Compound & Space group & Case & Functional & Shortest As–O bond length, q = +3 [Å] & Shortest As–O bond length, q = +1 [Å] & Shortest As–O bond length, q = -1 [Å] \\
\hline
rhombohedral LaAlO3 & R-3c & interstitial As & DD-RSH-CAM & 1.82 & 2.03 & 1.78 \\